Compound	Space group	Functional	Result
SrMg2Bi2	P-3m1	PET-OMAD-S (machine-learned potential)	bulk elastic modulus 38 GPa
C2GaSZr4	No. 187	AM05	ΔEf -1.11 eV per atom